Computed values

Si(100)-(2×1), with one F on each dimer atom, reacted H2O2 (split into 2 × OH (on Si)), coverage 0.85 per nm²; r²SCAN on r²SCAN+rVV10 geometries (remark: other products may be lower); shift of the vacuum level by the adsorbate (relative to the adsorbate-free surface) -0.48 eV
the gas-phase dissociative ionization e⁻ + SnF2Br2 → SnF2Br + Br⁺ + 2 e⁻; CCSD(T)//ωB97X-D3(BJ) (remark: not checked against measurements); thermochemical threshold energy at 0 K 14.74 eV
low-density amorphous InGaZnO4 (5.53 g/cm³), O atom (bonded to 2 In and 1 Ga; 3.84 Å from the defect) at an O vacancy (charge 0; the missing O was bonded to 4 In; nearest metals In at 2.0 Å, In at 2.1 Å, In at 2.5 Å, In at 2.5 Å and Ga at 3.5 Å); r2SCAN (remark: such values missed their lab check; a learned potential made the glass); quadrupole coupling C_Q of ¹⁷O 5.35 MHz; field-gradient asymmetry η 0.01
free pair of neutral gold and mercury atoms, lowest electronic state found, spin-unrestricted; scalar-relativistic r²SCAN; expectation value of S² (0.45 Å apart) 1.75; expectation value of S² (0.5 Å apart) 0.75; expectation value of S² (0.6 Å apart) 0.76; expectation value of S² (0.7 Å apart) 0.76; expectation value of S² (0.8 Å apart) 0.76; expectation value of S² (0.9 Å apart) 0.75
OH adsorbed on 4H-SiC(0001), with one OH on each top Si atom, coverage 1.02 per nm², reacted: OH2 (with H from the surface, unbound); RPBE-D3//r²SCAN+rVV10 (remark: not checked against measurements; an idealized termination; other products may be lower); reactive adsorption energy from the gas (negative if exothermic) -0.73 eV
initially unpassivated platinum (111) surface with hydrogen adsorbed to an areal density of 3.7 atoms/nm², 0.80 nm² cell; r²SCAN+rVV10 (remark: from a provisional projection; r2SCAN+rVV10's magnetism here may be an artefact); mean H-Pt ICOHP (added H bonded to 1 Pt) -3.85 eV; mean H-Pt bond order ICOBI (added H bonded to 1 Pt) 0.65
monoclinic (P21/c) Hf0.5Zr0.5O2 with Ce on 6.25% of the cation sites, clamped to the polar phase's (001) plane at -2% biaxial strain, in its own lowest orientation, one quasi-random Hf15Zr15Ce2O64 cell; LDA (remark: not checked against measurements); calculated band gap (counting any defect levels) 2.42 eV
N dangling bond (backed by two Si) near the interface of Si2N2O on Si(001), 0.9 Å into the amorphous Si2N2O from interface 1, total charge -1, reaction: N-H + H in a bond of the channel → bare N + H2; HISS (remark: one path at one site in one model; the bonds that change differ from those named; not checked against measurements); forward barrier 1.72 eV; reverse barrier 0.92 eV; reaction energy (final less initial state) 0.80 eV
bare Ru(0001), reaction [CHO2]* + Hf(NMe2)4 → NMe2* + [CHO2]Hf(NMe2)3* (Hf(NMe2)4 = tetrakis(dimethylamido)hafnium) at a full inhibitor layer of HCOOH (bound by HCOOH → CHO2* + ½ H2; 7.6 per nm²), less one molecule per cell,, 1.57 nm² cell, gas at 10 Pa; transition-state theory on r²SCAN+rVV10 (remark: not checked against measurements; from a constrained structure, not a true saddle; with estimated vibrations); log10 of the prefactor of the reaction from the adsorbed state in s⁻¹ (250 °C) 8.6; log10 of the rate constant of the reaction from the adsorbed state in s⁻¹ (250 °C) -3.8
single magnesium solute atom on a substitutional site 2.2 Å below the (0001) surface of titanium; r²SCAN+rVV10 on rescaled rev-vdW-DF2 geometries (remark: the same calculation in rev-vdW-DF2 missed its lab check on pure metals; magnetic, but relaxed without spin; reference state: magnetic, but relaxed without spin); segregation energy (from the like site 4.5 Å deep, negative if this site is favored) 0.27 eV
beta-Si3N4, interstitial Cr; r²SCAN with HSE06 band edges (remark: a lower state may be missing; less sure for a partly filled d or f shell; a charge may not be stable; an unsure finite-size correction; the carriers may be the host's own; the host's gap may be too narrow); transition level above valence band (+3/+2) 0.06 eV; transition level below conduction band (+3/+2) 5.70 eV
hafnon (HfSiO4), vacancy on the O sublattice next to a N dopant on an O site, charge +1, atom: N with 1 Si at 1.63 Å and 2 Hf at 2.15 Å, part of the defect; HSE06 ΔSCF on r²SCAN geometries (remark: such values missed their lab check); core-level N 1s binding-energy shift (relative to N on O's site at charge -1) 1.25 eV